Calculated properties

low-density amorphous InGaZnO4 (4.75 g/cm³), O atom (bonded to 1 In, 1 Ga and 1 Zn; 2.58 Å from the defect) at an O vacancy holding one H (charge -1; as H on metal; the missing O was bonded to 1 In, 1 Ga and 1 Zn; nearest metals In at 1.7 Å, Zn at 1.8 Å, Ga at 2.3 Å, In at 3.7 Å and In at 4.2 Å) by r2SCAN (remark: not checked against measurements; a learned potential made the glass; metals trap two of the electrons, and in HSE06 such forms are almost never as stable as charge +1; without the cell's charged background, about 0.2 eV higher per unit of positive charge; with the core hole its sign may differ) → initial-state O 1s core-level binding energy shift relative to the O average in the defect-free film -0.01 eV, O 1s binding energy shift in the initial-state approximation, relative to the same atom without the defect 0.22 eV